When Ta3W2Mo [P4/mmm, No. 123] is calculated with r2SCAN, the bare intraband plasma frequency ħω_p is 7.61 eV, the lowest unscreened intraband plasma energy over electric-field directions is 7.12 eV, the lowest plasmon energy is 15.11 eV, the −ε′/ε″ (633 nm) is 0.21, the solar absorptance α_s (opaque) is 35 % and the T_vis of a 10 nm film is 28 %.

When potassium 5-azidotetrazolate (KCN7) [P21/c, No. 14] is calculated with r2SCAN, the ratio of bulk to shear moduli (K/G) is 2.76, the v_l is 3.46 km/s, the shear sound velocity is 1.71 km/s, the mean sound speed is 1.92 km/s, the Debye temperature θ_D is 234 K and the κ_ph,min is 0.64 W m-1 K-1.